DFT results

crystal; symmetry; system; theory; remark; result; measured
Ca4PBiCl2; P2/m; -; SevenNet-0+D3(BJ) (machine-learned potential); -; formation energy per atom -1.60 eV/atom; -
SbAlNP; P2221; on the lattice of GaAlNP; GGA-PBEsol; -; D(E) averaged from about 0.2 eV below to about 0.2 eV above E_F 0.169 states/eV per atom; -
AlB2-type TaB2; -; -1.2% biaxial strain in the (10-10) plane; BEEF-vdW; -; "D(E) averaged from about 0.2 eV below to about 0.2 eV above E_F 0.349 states/eV per atom; mean magnitude of the group velocity on the Fermi surface 8.494 10⁵ m/s; energy difference ΔE with respect to the unstrained lattice 5.565 meV/atom; average in-plane stress (σ_xx + σ_yy)/2 (tensile > 0) -8.035 GPa"; -
CaGa2Se4; Cccm; -; r²SCAN; -; highest phonon frequency at q = 0 for the cell used in the calculation 294.6 cm^-1; -
monoclinic HfO2; -; +3% uniaxial strain along [001]; evGW0@PBEsol; -; computed VBM–CBM gap 6.09 eV; unstrained HfO2 (monoclinic, P21/c): band gap = 5.7 eV
Ta3Ru; P4/mmm; -; GGA-PBEsol; -; ρ(300 K) 7.9 μΩ·cm; -
Cs2Na2HgSb2; R-3m; on the lattice of Cs2Na2HgAs2; HSE; -; computed lowest direct band-gap energy E_dir 1.655 eV; -
In5PSb4; R3m; +3% biaxial strain in the (0001) plane; LDA; -; D(E) averaged from about 0.2 eV below to about 0.2 eV above E_F 0.077 states/eV per atom; -
HfOSe; P4/nmm; -; GGA-PBEsol; -; average volume per atom 14.3 Å³ per atom; -
La4Rh4PbSi3; I4mm; -; HSE; -; average volume per atom 22.9 Å³ per atom; -
Na2CdBr4; Cmmm; -; GGA-PBEsol; doubtful; reciprocal of the direction-averaged inverse hole effective mass 1.864 m_0; -
Ba4PbTe5; I4/mmm; -; PET-OMat-S (machine-learned potential); -; lowest Γ-point phonon frequency excluding acoustic modes (imaginary reported as negative) -58.48 cm^-1; -
ordered In0.4Ga0.6As; I-4m2; -; HSE; -; formation energy per atom -0.40 eV/atom; -
GaAlPSb; Pmm2; -; LDA; doubtful: the gap is so narrow that the bands may be inverted; reciprocal of the direction-averaged inverse hole effective mass 0.162 m_0; -
AuSn2Sb; R3m; -; PET-OMAD-S (machine-learned potential); without LO-TO splitting; highest phonon wavenumber at q = 0 (without LO–TO splitting) 128 cm^-1; -
ordered ZnS0.5Te0.5; P3m1; -; SCAN; -; average volume per atom 23.6 Å³ per atom; -
RuSF; P3m1; -; HSE; doubtful; computed VBM–CBM gap 0.28 eV; -
vacancy-ordered double perovskite Cs2HfCl6; -; -; HISS; without LO-TO splitting; highest phonon wavenumber at q = 0 (without LO–TO splitting) 334 cm^-1; -
HfGa2; Cmcm; -; PET-OMAD-S (machine-learned potential); -; lowest Γ-point phonon frequency excluding acoustic modes (imaginary reported as negative) 72.78 cm^-1; -
AgZn2AlSeS3; Cm; -; r²SCAN; -; "density ρ 4.327 g/cm³; ⟨d_NN⟩ 2.330 Å; a-axis lattice constant 7.913 Å; length of lattice vector b 7.941 Å; lattice parameter c 6.641 Å; ∠(a, c) of the conventional cell 125.8 degrees"; -
BaMg2As2O8; R-3; -; DD-RSH-CAM+SOC; -; computed lowest direct band-gap energy E_dir 8.101 eV; -
Ca4PSbBr2; P2/m; -; r2SCAN+SOC; -; formation energy per atom -1.73 eV/atom; -
AuZn4; I4/mmm; -; GGA-PBEsol; -; average volume per atom 14.8 Å³ per atom; -
La2SbTe; R3m; -; GGA-PBEsol; -; "lowest Γ-point phonon frequency excluding acoustic modes (imaginary reported as negative) 93.11 cm^-1; ρ_ab (phonon-limited, 300 K) 52.23 μΩ·cm; ρ_ph(300 K) along c 93.13 μΩ·cm; total EPC strength λ 0.346; conduction-electron mean free path at 300 K 4.329 nm"; -
β-CsSiH3; -; -; GGA-PBEsol; without LO-TO splitting; highest phonon wavenumber at q = 0 (without LO–TO splitting) 1877 cm^-1; -
Rb2CaCl2I2; I4/mmm; -1% biaxial strain in the (001) plane; LDA; -; average volume per atom 34.4 Å³ per atom; -
Zn3CdO2SeS; P1; -; r²SCAN; -; "highest phonon frequency at q = 0 for the cell used in the calculation 466.9 cm^-1; ΔH_mix relative to Zn3CdO2S2 (C2) and Zn3CdO2Se2 (C2) 4.085 meV/atom"; -
Al2SnGeSe3S; Cm; -; GGA-PBEsol; doubtful: the cell and its end members may not have kept one structure; ΔH_mix relative to Al2Sn2Se3S (Fmm2) and Al2Ge2Se3S (Fmm2) -2.958 meV/atom; -
KZnP; P63/mmc; -; SCAN; -; computed lowest direct band-gap energy E_dir 1.357 eV; -
Cd2SnSeS3; Cm; -; r²SCAN; -; "relative permittivity ε_r (electronic contribution, averaged over directions) 5.458; direction-averaged n(0) 2.336"; -
Sr2TiSnO6; I4/m; -; PBEsol+U+D3(BJ)-ATM; -; average volume per atom 12.3 Å³ per atom; -
KCdP; P63/mmc; -; GGA-PBEsol; -; "reciprocal of the direction-averaged inverse hole effective mass 0.082 m_0; Voigt–Reuss–Hill shear modulus 21.68 GPa; Hill Young's modulus E_H 53.37 GPa; C11 101.7 GPa; C12 39.38 GPa"; -